DFT results

compound; symmetry; theory; remark; result; experiment
Zr2CoSi2; #12; r²SCAN; -; "density 6.18 g/cm³; energy above competing phases -8 meV/atom; cohesive energy 5.98 eV/atom; states at Fermi level 0.37 per eV per atom"; -
Sc3CrO6; #148; r²SCAN; -; "largest atomic moment 2.43 μB; magnetisation 0.00 T; lead of parallel spins over the best other order -1 meV per magnetic atom"; -
CsZnAs; #187; r²SCAN+rVV10; -; net moment 0.0 μB/atom; -
CsKCa2F6; #44; r²SCAN0; -; "calculated least direct gap 10.14 eV; density 3.47 g/cm³; energy above competing phases 16 meV/atom"; -
Na4NiOF4; #166; r²SCAN+U; -; energy of formation -2.5 eV/atom; -
As2SeS2; #5; HSE06; -; calculated least direct gap 2.10 eV; -
CdF (cadmium monofluoride); #139; HSE06; -; "calculated least direct gap 3.17 eV; density 6.25 g/cm³; energy above competing phases 117 meV/atom"; -
GdZnBr5; #85; r²SCAN+rVV10; -; "largest atomic moment 6.97 μB; magnetisation 0.00 T; lead of parallel spins over the best other order -1 meV per magnetic atom"; -
AgI (silver iodide); #216; HSE06; -; calculated band gap 2.5 eV; band gap 2.8 eV (zincblende)
CoFe2S4; Pban; r²SCAN; -; energy of formation -0.5 eV/atom; -
RbBiTi2O6; #160; r²SCAN+rVV10; -; volume 13 Å³/atom; -
CaCoN; #14; r²SCAN; the magnetic order is undecided; "largest atomic moment 0.94 μB; magnetisation 0.00 T; size of the spin polarisation at Fermi level 0.0 %; lead of parallel spins over the best other order -2 meV per magnetic atom"; -